* AlMo (Cmme): PET-OMat-S (machine-learned potential) formation energy from the elements 0.0 eV per atom
* InN₂Sc (Pmn2₁): B3PW91 calculated energy band gap 2.9 eV
* BaCaO₆Ta₂ (I4̄2m): DFT (PBEsol) formation energy from the elements -2.9 eV per atom
* MoSTe, sheet: HSE06@PBE calculated energy band gap 1.6 eV